Relaxed structures from a DFT study of gaseous MnCp(CO)(CNMe); name: carbonyl(cyclopentadienyl)(methyl isocyanide)manganese

They can include metastable forms and fragments. An ion may have rearranged or come apart. Learned potentials proposed many of the starting structures.

The neutral form of MnCp(CO)(CNMe) (8 C, 8 H, 1 Mn, 1 N and 1 O atoms, triplet), relaxed in ωB97X-D3(BJ):
19
pbc="F F F"
Mn -0.436 0.24 0.531
C 1.73 0.202 0.9
C 1.259 1.534 1.079
C 0.284 1.525 2.109
C 0.175 0.175 2.599
C 1.084 -0.627 1.863
H 2.481 -0.12 0.179
H 1.562 2.401 0.491
H -0.259 2.387 2.494
H -0.464 -0.155 3.417
H 1.232 -1.701 1.979
C -2.195 0.492 0.789
O -3.308 0.683 1.033
C -0.478 -0.433 -1.277
N -0.486 -0.843 -2.366
C -0.536 -1.343 -3.693
H -1.522 -1.788 -3.889
H -0.365 -0.52 -4.402
H 0.243 -2.107 -3.835

The cation of MnCp(CO)(CNMe) (8 C, 8 H, 1 Mn, 1 N and 1 O atoms, charge +1, sextet), relaxed in ωB97X-D3(BJ):
19
pbc="F F F"
Mn -0.113 0.373 0.272
C 0.815 1.887 1.782
C 0.06 0.938 2.523
C 0.65 -0.347 2.324
C 1.778 -0.186 1.47
C 1.869 1.192 1.117
H 0.639 2.964 1.747
H -0.798 1.154 3.162
H 0.324 -1.28 2.787
H 2.459 -0.976 1.15
H 2.643 1.645 0.496
C -2.006 1.927 0.056
O -2.794 2.719 0.138
C -0.569 -0.806 -1.496
N -0.766 -1.462 -2.419
C -1.004 -2.284 -3.566
H -0.128 -2.228 -4.226
H -1.162 -3.318 -3.231
H -1.897 -1.913 -4.087

The anion of MnCp(CO)(CNMe) (8 C, 8 H, 1 Mn, 1 N and 1 O atoms, charge -1, doublet), relaxed in ωB97X-D3(BJ):
19
pbc="F F F"
Mn -0.704 0.067 0.001
C 0.651 0.88 1.49
C -0.404 1.817 1.284
C -1.628 1.188 1.671
C -1.324 -0.116 2.142
C 0.078 -0.322 2.011
H 1.71 1.045 1.288
H -0.304 2.829 0.89
H -2.621 1.636 1.618
H -2.051 -0.858 2.478
H 0.621 -1.233 2.264
C -1.764 0.406 -1.361
O -2.464 0.64 -2.278
C 0.248 -1.05 -1.008
N 0.931 -1.823 -1.694
C 2.03 -1.361 -2.525
H 2.188 -0.267 -2.447
H 2.968 -1.87 -2.238
H 1.837 -1.607 -3.585

The neutral form of Mn(CO)(CNMe) (3 C, 3 H, 1 Mn, 1 N and 1 O atoms, quartet), relaxed in ωB97X-D3(BJ):
9
pbc="F F F"
Mn -1.866 1.013 0.448
C -3.432 1.862 0.817
O -4.431 2.404 1.053
C -0.186 0.102 0.048
N 0.817 -0.443 -0.192
C 2.038 -1.106 -0.487
H 1.848 -2.168 -0.653
H 2.729 -0.99 0.35
H 2.482 -0.674 -1.385

The cation of Mn(CO)(CNMe) (3 C, 3 H, 1 Mn, 1 N and 1 O atoms, charge +1, quintet), relaxed in ωB97X-D3(BJ):
9
pbc="F F F"
Mn -1.898 1.026 0.445
C -3.612 1.951 0.844
O -4.582 2.475 1.07
C -0.115 0.064 0.028
N 0.875 -0.472 -0.204
C 2.109 -1.14 -0.494
H 1.904 -2.2 -0.638
H 2.784 -0.997 0.349
H 2.535 -0.708 -1.399

The anion of Mn(CO)(CNMe) (3 C, 3 H, 1 Mn, 1 N and 1 O atoms, charge -1, triplet), relaxed in ωB97X-D3(BJ):
9
pbc="F F F"
Mn -1.588 1.113 0.277
C -3.381 1.516 0.81
O -4.477 1.813 1.122
C 0.208 0.612 -0.234
N 1.349 0.285 -0.558
C 1.862 -1.076 -0.383
H 1.113 -1.741 0.064
H 2.75 -1.047 0.257
H 2.167 -1.475 -1.356

The neutral form of MnCp(CNMe) (7 C, 8 H, 1 Mn and 1 N atoms, quintet), relaxed in ωB97X-D3(BJ):
17
pbc="F F F"
Mn 0.201 0.453 0.046
C 1.333 0.578 2.077
C 1.089 -0.804 1.832
C 1.797 -1.175 0.657
C 2.481 -0.023 0.173
C 2.196 1.061 1.052
H 0.946 1.159 2.916
H 0.474 -1.464 2.445
H 1.822 -2.169 0.21
H 3.127 0.018 -0.705
H 2.586 2.076 0.967
C -1.383 0.634 -1.003
N -2.377 0.827 -1.671
C -3.372 -0.12 -2.149
H -3.149 -1.153 -1.832
H -4.36 0.177 -1.768
H -3.41 -0.074 -3.248

The cation of MnCp(CNMe) (7 C, 8 H, 1 Mn and 1 N atoms, charge +1, sextet), relaxed in ωB97X-D3(BJ):
17
pbc="F F F"
Mn 0.287 -0.011 0.187
C 1.355 0.558 2.114
C 1.361 -0.864 2.003
C 2.107 -1.212 0.838
C 2.562 -0.005 0.23
C 2.097 1.089 1.019
H 0.889 1.136 2.914
H 0.901 -1.564 2.703
H 2.319 -2.224 0.491
H 3.183 0.068 -0.664
H 2.3 2.145 0.834
C -1.482 0.069 -0.97
N -2.442 0.112 -1.599
C -3.639 0.166 -2.382
H -3.434 -0.276 -3.366
H -4.422 -0.404 -1.864
H -3.94 1.216 -2.49

The anion of MnCp(CNMe) (7 C, 8 H, 1 Mn and 1 N atoms, charge -1, quartet), relaxed in ωB97X-D3(BJ):
17
pbc="F F F"
Mn -0.124 -0.209 0.174
C 0.251 1.797 1.505
C -0.892 2.044 0.695
C -1.925 1.16 1.112
C -1.42 0.367 2.177
C -0.076 0.761 2.422
H 1.211 2.31 1.432
H -0.961 2.779 -0.109
H -2.926 1.096 0.682
H -1.964 -0.417 2.707
H 0.59 0.336 3.174
C 0.453 -1.538 -1.031
N 0.835 -2.409 -1.825
C 1.588 -2.073 -3.036
H 1.04 -2.433 -3.924
H 2.564 -2.588 -3.019
H 1.757 -0.983 -3.135
